Crystal  Symmetry  System  Theory  Remark  Result
ordered Hf₀.₅Zr₀.₅O₂  Pc  La–F complex (La_Zr–F_O), polar orthorhombic phase, alternating Hf/Zr (001) layers, charge state 0, O site coordinated by 2 Zr (2.04–2.16 Å) and 1 Hf (2.13 Å)  r2SCAN  -  Bader charge of O (one atom 4.8 Å from the defect's centre) -1.33 e
V_Si near the interface of Si₀.₅Ge₀.₅ grown pseudomorphically on Si(001)  -  4.8 Å into the Si from interface 1, at a site bonded to 4 Si  HSE06  one site in one model; a nearby site is lower; a lower state of another sort isn't counted; this method missed its lab check  effective correlation energy U (charge +1) 0.05 eV
orthorhombic ZrSi₂  Cmcm  vacancy-assisted Au migration, Zr-site substitution with a V_Zr partner, c < a < b setting  r2SCAN  not checked against measurements  solute-vacancy binding energy (positive if they attract) 0.08 eV
amorphous In-Ga-Zn-O (In:Ga:Zn = 1:4:1)  -  Ga atom (neighbours O at 1.81, 1.85, 1.90 and 2.02 Å; nearest metal Ga at 3.15 Å; 1.64 Å from the defect) at an O vacancy (charge +2; the missing O was bonded to 3 Ga; nearest metals Ga at 1.6 Å, Ga at 2.3 Å, Ga at 3.0 Å, Ga at 3.2 Å and Ga at 3.3 Å)  HSE06 on r2SCAN geometries  such values missed their lab check; a learned potential made the glass; includes a lasting rearrangement of the glass  quadrupole coupling C_Q of ⁷¹Ga 26.2 MHz; field-gradient asymmetry η 0.19
Co atom dissolved interstitially in amorphous Sc₂O₃  -  q = 0, ensemble mean over amorphous models, lowest-energy site in each  HSE06 on r2SCAN geometries  not checked against measurements; a learned potential made the glass  solution energy (against a free Co atom) -1.25 eV
transition state of the gas-phase protolysis Sc(MeCp)3 + CH3OH → Sc(CH3O)(MeCp)2 + MeCpH  -  singlet path; MeCpH: 1-methylcyclopentadiene  ωB97X-D3(BJ)  -  magnitude of the imaginary frequency 1216 cm-1; total Hirshfeld charge on the first reactant's atoms 0.06 e
amorphous Ga-Zn-O with Ga:Zn = 1:2  -  Zn atom (bonded to 5 O; 2.76 Å from the defect) at interstitial H (charge -1; as a hydroxyl; nearest metals Ga at 2.5 Å, Zn at 2.6 Å, Zn at 2.7 Å, Zn at 2.8 Å and Ga at 2.8 Å)  HSE06 on r2SCAN geometries  such values missed their lab check; a learned potential made the glass; metals trap two of the electrons, and in HSE06 such forms are almost never as stable as charge +1; the sign means little, as η is near 1  quadrupole coupling C_Q of ⁶⁷Zn -19.4 MHz
abstraction VCl₄(g) + SiCl₃(g) → VCl₃(g) + SiCl₄(g)  -  -  ωB97M-V//ωB97X-D3(BJ)  this method missed its lab check on transition metals' reaction enthalpies  reaction enthalpy at 298 K -196.0 kJ/mol; Gibbs energy of reaction at 100 °C and 1 bar -192.9 kJ/mol; Gibbs energy of reaction at 200 °C and 1 bar -191.9 kJ/mol; Gibbs energy of reaction at 300 °C and 1 bar -191.0 kJ/mol; Gibbs energy of reaction at 400 °C and 1 bar -190.0 kJ/mol
monoclinic ZrO2  P21/c  C on O's site next to La on Zr's site, charge 0, spin 1/2, on the O site with 4 Zr at a mean 2.21 Å, about C1 symmetry, nucleus: O with 1 C at 1.39 Å and 3 Zr at 2.23 to 2.45 Å, 1.39 Å from the atom with the most spin  DD-PBE0 on HSE06 geometries  -  isotropic ¹⁷O hyperfine coupling a -20.8 MHz; axial ¹⁷O hyperfine coupling b (A∥ = a + 2b) -33.6 MHz; quadrupole coupling eQVzz/h of ¹⁷O -6.70 MHz; net spin on the atom (in its Voronoi cell) 0.191 electrons
cubic C  Fd3̄m  Li at an interstitial site (Liᵢ), charge-neutral paramagnetic centers with 1 unpaired electron, N_def = 1×10^20 cm^-3  r2SCAN + T-matrix and Boltzmann transport  this method missed its lab check; leaves out scattering by the defect's spin or reorientation  lattice thermal conductivity at 300 K (free paths limited by boundaries to 20 nm) 64.5 W/(m K); lattice thermal conductivity at 300 K (free paths limited by boundaries to 100 nm) 186 W/(m K); lattice thermal conductivity at 300 K (free paths limited by boundaries to 1000 nm) 460 W/(m K)
4H-SiC(0001) with one H per top Si atom, after an uptake of 6.1 HF nm⁻²  -  removal of one surface atom as SiHF2(g), lateral cell area of 0.98 nm²  rev-vdW-DF2//r2SCAN+rVV10  not checked against measurements; a rebuilt layer, which a real surface needn't reach; an upper bound; on the hexagonally stacked one of this polytype's two terraces  removal energy (at the easiest site found, with any ligands taken from the surface) 3.00 eV
reconstructed clean β-Si₃N₄(0001)  -  one impact of a neutral 35 eV Ar atom, θ = 0°, aim point 0.1 Å from the topmost Si, impact parameter 0.10 Å to an Si 0.6 Å below the top and 1.66 Å to an N at the top, T = 0 K  RPBE on r2SCAN geometries  not checked against measurements; one trajectory, not a mean  lasting energy change (of the relaxed slab and whatever left it, at rest, over the untouched slab and the free projectile) 0.78 eV
an extra Co atom in amorphous Al2SiO5  -  charge +1, Fermi level at mid-gap, mean over cells' lowest sites  r2SCAN  not checked against measurements; a learned potential made the glass  solution energy (against bulk Co) 1.57 eV; solution energy (against a free Co atom) -3.06 eV
bixbyite In₂O₃  -  Bi replacing In (Bi_In), In(C2) site, q = +2, without phonon-carrier scattering, n_def = 1e20 cm⁻³, T = 300 K, RTA  PBEsol (partly with r2SCAN force constants) + T-matrix and Boltzmann transport  the same calculation in r2SCAN missed its lab check on dopants that give free carriers; the defect's scattering is probably a little low  phonon frequency (below which 50% of the heat is carried) 1.4 THz; phonon mean free path (below which 50% of the heat is carried) 120 nm
a-Ga₂O₃  -  O atom (bonded to 3 Ga; 3.09 Å from the defect) at an O vacancy (charge 0; the missing O was bonded to 3 Ga; nearest metals Ga at 1.6 Å, Ga at 1.6 Å, Ga at 2.7 Å, Ga at 3.1 Å and Ga at 3.6 Å)  HSE06 on r2SCAN geometries  such values missed their lab check; a learned potential made the glass  quadrupole coupling C_Q of ¹⁷O 5.22 MHz
InAlP₂ (P-4m2) with 3.12% Se substitution for P (6.8×10²⁰ cm⁻³)  -  ordered alloy, periodically repeated neutral dopants, lattice constants fixed at the undoped r2SCAN values, no SOC  TASK on r2SCAN geometries  not checked against measurements  number of free electrons per dopant 1
the reaction Al(C2H5)F* → AlF* + C2H5* on Al-terminated Ni2Al3(10-11)  -  -  harmonic transition-state theory on r2SCAN+rVV10//rev-vdW-DF2  the same calculation in rev-vdW-DF2 missed its lab check on barriers; the barrier may be too low, as DFT didn't follow the whole path  log10 of the forward rate constant in s⁻¹ (200 °C) 7.9; log10 of the forward rate constant in s⁻¹ (300 °C) 8.7; log10 of the forward rate constant in s⁻¹ (400 °C) 9.2; log10 of the backward rate constant in s⁻¹ (300 °C, per site at unit coverages) 6.1
TiN(111) with 1 ML O in the next-layer N positions and H on one third of the O  -  band of the O-H stretch of OH bonded to three Ti (4 modes per cell), lateral cell size 0.9 nm²  PBEsol  such values missed their lab check in r2SCAN+rVV10; an idealized termination  harmonic wavenumber (intensity-weighted mean) 3692 cm-1
interstitial O near the interface of amorphous Al2O3 on amorphous In3GaZn2O8  -  6.2 Å into the amorphous In3GaZn2O8 from interface 2, bonded to 1 In + 2 O at charge +2, bonded to 2 In + 1 Zn at charge -2  HSE06  one site in one model; the glass itself may hold the carrier; the defect moves or rebonds away from this site; not converged with the cell's size; its depth differs with its charge; this method missed its lab check  transition level above valence band of amorphous In3GaZn2O8 (0/-2) 1.70 eV; transition level below conduction band of amorphous In3GaZn2O8 (0/-2) 0.56 eV; transition level above valence band of amorphous Al2O3 (0/-2) 2.17 eV; transition level below conduction band of amorphous Al2O3 (0/-2) 3.27 eV
rhombohedral ZnInGaO₄  R3m  Pt replacing Ga (Pt_Ga), 1×10²⁰ cm⁻³ of off-center platinum in the -1 charge state, ordered host model, no scattering by free electrons or holes, within the RTA at 300 K  r2SCAN + T-matrix and Boltzmann transport  this method missed its lab check on dopants that give free carriers; the defect's scattering is probably a little low; the real, disordered material conducts heat much less well  phonon frequency (below which 50% of the heat is carried) 1.3 THz; phonon mean free path (below which 50% of the heat is carried) 230 nm
amorphous In-Ga-Zn-O (In:Ga:Zn = 1:1:4)  -  Zn atom (with a share of the trapped electrons; neighbours O at 1.98, 2.04 and 2.13 Å; nearest metal Ga at 2.56 Å; 1.64 Å from the defect) at an O vacancy with one H 2.1 Å away (charge -1; as H on metal; the missing O was bonded to 1 Ga and 2 Zn; the metals nearest to the vacant site are Ga at 1.5 Å, Zn at 1.6 Å, Zn at 1.9 Å, Ga at 3.3 Å and Zn at 3.4 Å)  r2SCAN  a learned potential made the glass; it may ionize in a larger cell; metals trap two of the electrons, and in HSE06 such forms are almost never as stable as charge +1  gain of s electrons in the atom's sphere (relative to the same atom without the defect) 0.05
amorphous In-Zn-O with In:Zn = 1:5  -  Zn atom (bonded to 4 O; 3.65 Å from the defect) at an O vacancy holding two H (charge +2; as one H on metal and a hydroxyl; the missing O was bonded to 4 Zn; nearest metals Zn at 1.7 Å, Zn at 2.0 Å, Zn at 2.2 Å, Zn at 2.6 Å and In at 3.1 Å)  HSE06 on r2SCAN geometries  such values missed their lab check; a learned potential made the glass; includes a lasting rearrangement of the glass  quadrupole coupling C_Q of ⁶⁷Zn 14.5 MHz
GaN with SiO₂ films on its polar faces  -  O atom (bonded to 3 Ga at 1.91 to 1.95 Å; 0.3 Å from the defect's centre; 1.4 Å into the GaN from the interface at the Ga face (0001) of GaN) at an N vacancy (charge -1; 1.3 Å into the GaN from the interface at the Ga face (0001) of GaN) in a stack  HSE06 ΔSCF  atoms' shifts narrowly missed their lab check; one small model of the interface; atoms move off their sites; includes this model's interface dipole  core-level O 1s binding-energy shift (relative to the mean line inside the amorphous SiO2 without the defect) -1.09 eV
MgZn3Se4  P-43m  Sb on Zn's site, an ordered alloy  HSE06  -  distance from the Sb atom to its nearest neighbour, Se (charge +3) 2.52 Å; displacement of the Sb atom from the lattice site (charge +3) 0.01 Å; distance from the Sb atom to its nearest neighbour, Se (charge +2) 2.64 Å; displacement of the Sb atom from the lattice site (charge +2) 0.00 Å; distance from the Sb atom to its nearest neighbour, Se (charge +1) 2.74 Å; displacement of the Sb atom from the lattice site (charge +1) 0.01 Å
Ti substituting for Si close to the interface of SiO₂ with the polar 4H-SiC surfaces  -  in 4H-SiC, 1.3 Å from C-face SiO₂/4H-SiC(0001̄) interface 2, site coordinated by 4 C  HSE06  one site in one model; one charge is only metastable; includes a wider rearrangement of the stack; not converged with the cell's size; its depth differs with its charge  vertical level above valence band of 4H-SiC (charge -3 to -2) 3.80 eV; relaxation energy after the vertical transition (charge -3 to -2) 0.55 eV; mass-weighted displacement ΔQ between the charge states (-2/-3) 1.8 amu^½ Å
amorphous In-Ga-Zn-O (In:Ga:Zn = 2:3:1)  -  O atom (neighbours Ga at 1.86 Å (which has 4 O), Ga at 1.91 Å (3 O), In at 2.13 Å (5 O); 2.89 Å from the defect) at an O vacancy holding one H (charge 0; as H on metal; the missing O was bonded to 1 In, 2 Ga and 1 Zn; nearest metals Ga at 1.8 Å, Ga at 2.2 Å, In at 2.4 Å, Zn at 2.9 Å and Ga at 3.6 Å)  r2SCAN  not checked against measurements; a learned potential made the glass; it may ionize in a larger cell; this form is never the stable one in HSE06  isotropic ¹⁷O hyperfine coupling -67.0 MHz; principal ¹⁷O hyperfine value (smallest in size) -56.0 MHz; principal ¹⁷O hyperfine value (middle in size) -56.0 MHz; principal ¹⁷O hyperfine value (largest in size) -89.0 MHz
O vacancy close to the Si(001)/HfO₂ interface  -  6.5 Å into the amorphous HfO2 from interface 1, the upper (001) face of Si against HfO2, total charge 0, reaction: the O vacancy + H2 → 2 H on its cations  r2SCAN  one path at one site in one model; the start was held apart, and is no minimum; the H2 is bound to the site; not checked against measurements  energy of the initial state relative to the neutral site alone and H2 in the gas 0.66 eV
clean NiSi(010) (Pnma setting, b the shortest axis)  -  surface Ni atom (bonded to 4 Si, and to O of the adsorbate; 0.2 Å above the adsorbate-free surface's top heavy atom) beside intact adsorbed Ti(OiPr)4, areal coverage of 0.44 per square nanometer  RPBE ΔSCF on r2SCAN+rVV10 geometries  its lab check passed, but had no case like this; the thin slab distorts; the surface is metastable, as it has a lower form; partly dissociated, with a bond stretched by over 18%  core-level Ni 2p3/2 binding-energy shift (relative to the substrate's own line) -0.72 eV
the reaction N2O* → N2* + O* on Ir(111) precovered with 1.9 (Cp) per nm²  -  1.61 nm² cell  r2SCAN+rVV10//rev-vdW-DF2  the same calculation in rev-vdW-DF2 missed its lab check on clean surfaces' barriers; the layer rearranges into a lower form than its reference; the layer has a lower arrangement that the search missed; counts from the reactant's rearranged layer; the top may be too high, as its layer is in a higher form than the reactant's  activation barrier from the adsorbed reactant 0.15 eV
hydroxylated α-Al2O3(0001), with 15.3 bridging OH per nm²  -  Al atom (in C2H6AlO; bonded to O and C, and to 2 O of the surface) of the adsorbed product of the step O-AlMe2* + H2O2 → O-AlMe(OMe)* + H2O (earlier: AlMe3 monomer binds at O-H and loses Me as CH4), coverage 0.73 per nm²  PBEsol ΔSCF on r2SCAN+rVV10 geometries  its lab check passed, but had no case like this; its calibration, in a metal, may not carry over; the product may have lower forms  core-level Al 2p3/2 binding energy (from the vacuum level of the adsorbate-free surface, calibrated to one measured line) 77.37 eV
amorphous In-Ga-O with In:Ga = 1:5  -  O atom (bonded to 1 In and 2 Ga; 3.10 Å from the defect) at an O vacancy (charge 0; the missing O was bonded to 3 Ga; nearest metals Ga at 1.7 Å, Ga at 2.2 Å, Ga at 2.2 Å, Ga at 3.4 Å and Ga at 3.5 Å)  r2SCAN  such values missed their lab check; a learned potential made the glass; includes a lasting rearrangement of the glass  quadrupole coupling C_Q of ¹⁷O 3.51 MHz; field-gradient asymmetry η 0.64
surface step Rh(CH₂CHCH₂)(CO)₂* + O* → Rh(CO)₂* + CH₂CH(CH₂)O* on an Rh(211) slab carrying 7.5 preadsorbed O atoms per nm²  -  simulation cell of 1.07 nm² in the surface plane  RPBE//rev-vdW-DF2  the layer rearranges into a higher form than its reference, and a lower one may exist; the barrier may be too low, as DFT didn't follow the whole path; DFT didn't follow the whole path  activation barrier from the separately adsorbed reactants 1.87 eV